At the r²SCAN level, tetragonal HfZrGe2O8 (I-4) shows an elastic constant C44 of 82.48 GPa, a Poisson's ratio (Hill average) of 0.310, a longitudinal speed of sound in a polycrystal of 7.141 km/s, a transverse speed of sound in a polycrystal of 3.745 km/s and an elastic Debye temperature of 571.3 K.
At the r²SCAN level, tetragonal HfZrGeTiO8 (I-4) shows a hole mass (harmonic mean over directions) of 1.827 m_e.
According to rev-vdW-DF2, a (11-20)-oriented surface of rhombohedral Cd2SSe (R3m) (8.4 Å film) has an ionization potential of 6.0 eV.
At the GGA-PBE level, the (110) surface of HfZrN2 (P4/mmm) (9.1 Å film) shows a surface energy of 1.5 J/m².
According to GGA-PBE, a (11-20)-oriented surface of rhombohedral NaCrSe2 (R-3m) (7.3 Å film) (remark: doubtful: the gap is so narrow that the bands may be crossed or inverted) has a computed band gap of 0.1 eV.
At the GGA-PBEsol level, V_Y^{×} in monoclinic Y2GeSiO7 (Cm) (33-atom cell) shows a net spin moment of the cell of 3 μB and a largest spin moment on one atom of 0.417 μB.
At the rSCAN level, V_Ge^{×} (site 2 of 5) in orthorhombic SiGe7 (Amm2) (32-atom cell, Si-rich) (remark: doubtful: it includes the strain energy of another functional's geometry) shows a formation energy of 3.1 eV.
At the GGA-PBEsol level, wurtzite boron phosphide shows a computed widest gap near the Fermi level of 0.908 eV and a computed gap between filled and empty levels of 0.908 eV. Measurements on BP (zinc blende, F-43m) find a band gap of 2.0 eV.
According to GGA-PBEsol, the (11-20) surface of NiAs-type CrTe (P63/mmc) (4.0 Å film) has a surface energy of 0.5 J/m².
At the MACE-MPA-0 (machine-learned potential) level, rhombohedral CoIrNi2Si8 (R-3m) shows an elastic constant C44 of 51.07 GPa, a highest zone-centre vibration of the computed cell of 348.7 cm⁻¹, a Poisson's ratio (Hill average) of 0.376, a longitudinal speed of sound in a polycrystal of 6.353 km/s, a transverse speed of sound in a polycrystal of 2.834 km/s and an elastic Debye temperature of 396.4 K.
According to r²SCAN, K3NaTe2O8 (P-3m1) has a mean electron effective mass of 0.57 electron masses.
At the r2SCAN+D3(BJ)-ATM level, Rb2HfI5Cl (I4mm) (remark: doubtful: it includes the strain energy of another functional's geometry) shows an energy of mixing from Rb2HfCl6 and Rb2HfI6 in the Fm-3m structure of 9.608 meV/atom.
At the SevenNet-0 (machine-learned potential) level, orthorhombic TiNbSi4 (F222) shows a shear modulus (Hill average) of 60.99 GPa and a Young's modulus (Hill average) of 161.4 GPa.
At the GGA-PBE level, a film with its surfaces parallel to the (010) planes of titanium monosilicide (about 8 Å thick, with Mo for the outermost Ti) shows a work function of 4.2 eV.
At the HSE06@PBE level, a (1 0 0)-oriented surface of tetragonal KMgAs (P4/nmm) (4.6 Å film) shows a computed band gap of 1.6 eV.
At the LDA level, the (11-20) surface of Ga4AlP5 (R3m) (3.8 Å film) shows an ionization potential of 5.7 eV.
According to GGA-PBEsol, V_Si^{×} in rhombohedral HfTaSi2 (R-3m) (28-atom cell) has a mean outward shift of the defect site's first shell of neighbours of 0.015 Å and a largest shift of a host atom of 0.049 Å.
At the LDA level, the (11-20) surface of InGaZnO4 (R3m) (4.9 Å film) shows an electron affinity of 4.9 eV.
According to GGA-PBE, Si_C^{×} (site 2 of 4) in rhombohedral ZrSi5C6 (R3) (24-atom cell) has a mean outward shift of the defect site's first shell of neighbours of 0.275 Å and a largest shift of a host atom of 0.322 Å.
At the PET-OMat-S (machine-learned potential) level, BAlAsSb (Cm) shows a bulk modulus of 70 GPa.
At the GGA-PBE level, monoclinic yttrium niobate (P2_1) shows a hole mass (harmonic mean over directions) of 1.742 m_e.
At the GGA-PBEsol level, rock-salt ScBi (Fm-3m) shows a formation energy of -0.7 eV per atom.
At the GGA-PBEsol level, rhombohedral InNbSi2 (R3m) shows a density of states within about 0.2 eV of the Fermi level of 0.436 states/eV per atom and a mean Fermi velocity of 4.571 10⁵ m/s.
At the GGA-PBEsol level, a (1 1 0)-oriented surface of tetragonal CrTiHfN3 (I4mm) (6.5 Å film) shows a surface energy of 1.4 J/m².